Formula & Method & Remark & Result \\
\hline
single Co atom adsorbed on a pseudomorphic Rh bilayer on Ir(111) & PBEsol & not checked against measurements; the added element's arrangement is assumed & Ea for hopping along the fast-diffusion direction 0.288 eV \\
single Bi adatom on bare CoSi2(111), ending in a Si-Co-Si trilayer & rev-vdW-DF2 & the same calculation in r2SCAN+rVV10 missed its lab check on barriers & Ea for hopping along the fast-diffusion direction 0.582 eV \\
a single B adatom on Rh(100) & PBEsol & the same calculation in r2SCAN+rVV10 missed its lab check on barriers; the saddle lies beneath the surface & Ea for hopping along the fast-diffusion direction 1.384 eV \\
single N atom adsorbed on monolayer 1T-SnS2 & PBEsol & the same calculation in r2SCAN+rVV10 missed its lab check on barriers; the adatom is metastable, as it's lower once it enters or rearranges the surface; it may sink or react before it hops & Ea for hopping along the fast-diffusion direction 1.055 eV \\
isolated Co adatom on Cu(100) covered with 0.25 ML of S & PBEsol & not checked against measurements; the added element's arrangement is assumed & Ea for hopping along the fast-diffusion direction 1.321 eV \\
Au adatom on Mg(0001) & r2SCAN+rVV10 & this method missed its lab check on barriers & Ea for hopping along the fast-diffusion direction 0.039 eV; exchange diffusion barrier with a surface atom 0.569 eV \\
one Hf adatom on TiN(111) fully covered with NH at the bulk-continuation N sites & r2SCAN+rVV10 & this method missed its lab check on barriers; the adatom is metastable, as it's lower once it enters or rearranges the surface; it has partly or wholly broken a bond of the surface; an idealized termination & Ea for hopping along the fast-diffusion direction 1.554 eV \\
single rhodium adatom on the fluorine-terminated (111) surface of silicon (one fluorine atom per top-layer atom) & rev-vdW-DF2 & the same calculation in r2SCAN+rVV10 missed its lab check on barriers; the adatom is metastable, as it's lower once it enters or rearranges the surface; it may sink or react before it hops; it lies within the top layers, so is no ordinary adatom; the saddle lies beneath the surface; an idealized termination & Ea for hopping along the fast-diffusion direction 0.258 eV \\
isolated Cr adatom on single-layer WS2 & r2SCAN+rVV10 & this method missed its lab check on barriers & Ea for hopping along the fast-diffusion direction 0.185 eV \\
isolated Ti adatom on Mo(110) under 3% biaxial tensile strain & RPBE & not checked against measurements & Ea for hopping along the fast-diffusion direction 0.318 eV \\
individual gold atom adsorbed on the (0001) surface of ruthenium under an equibiaxial compressive strain of 3% & RPBE & not checked against measurements & Ea for hopping along the fast-diffusion direction 0.079 eV \\
Ni adatom on Au(100) & PBEsol & the same calculation in r2SCAN+rVV10 missed its lab check on barriers & Ea for hopping along the fast-diffusion direction 1.172 eV; exchange diffusion barrier with a surface atom 0.250 eV \\
single C atom adsorbed on clean orthorhombic NiSi(010) (Pnma axes, b shortest) & r2SCAN+rVV10 & this method missed its lab check on barriers; a lower route may have been missed; probably depends on the cell's size; the thin slab distorts; the surface is metastable, as it has a lower form & Ea for hopping along the fast-diffusion direction 1.327 eV \\
Y monomer on bare AlN(10-10) & HSE06//r2SCAN+rVV10 & the same calculation in r2SCAN+rVV10 missed its lab check on barriers & Ea for hopping along the fast-diffusion direction 0.673 eV; hopping diffusion barrier along the second easiest direction 2.577 eV \\
isolated Na atom adsorbed on bare α-SiO2(0001) terminated by Si–O–Si siloxane bridges & r2SCAN+rVV10 & this method missed its lab check on barriers; the search for paths was incomplete; a saddle lies slightly off the traced path & Ea for hopping along the fast-diffusion direction 0.079 eV \\
individual sodium atom on otherwise adsorbate-free W2N(001) with a tetragonal β-Mo2N-type lattice & rev-vdW-DF2 & the same calculation in r2SCAN+rVV10 missed its lab check on barriers; the surface is metastable, as it has a lower form & Ea for hopping along the fast-diffusion direction 0.140 eV \\